DFT results

When a parallel bilayer of PtS2 on H-MoTe2 in AbA AbC stacking (stacking listed bottom to top, anions in uppercase, layers strained to a common in-plane lattice constant) is calculated with optB86b-vdW (remark: not checked against measurements; sensitive to the choice of valence shells), the energy relative to AbA BcA stacking is 113.16 meV per unit cell and the interlayer spacing between the facing atomic planes is 3.881 Å.